Calculated properties

Si dangling bond (Ge, O, Si back bonds) near the interface in HfO$_{2}$/SiO$_{2}$/Si$_{0.75}$Ge$_{0.25}$(001) strained to match Si, 0.6 Å into the Si0.75Ge0.25 from interface 1, the upper (001) face of Si0.75Ge0.25 against SiO2, total charge 0, reaction: Si-F + H2O → Si-OH + HF by HSE (remark: one path at one site in one model; more than one step, with one saddle converged; not checked against measurements) => energy of the transition state relative to the neutral passivated site alone and H2O in the gas 1.79 eV
dangling bond of Si3≡Si• type near the Si(001)/Al$_{2}$O$_{3}$ interface, 0.9 Å into the Si from interface 1, the upper (001) face of Si against Al2O3, total charge 0, reaction: Si-H + H2O → Si-OH + H2 by r2SCAN+rVV10 (remark: one path at one site in one model; a route with other bond changes is lower; not checked against measurements) => energy of the transition state relative to the neutral passivated site alone and H2O in the gas 1.47 eV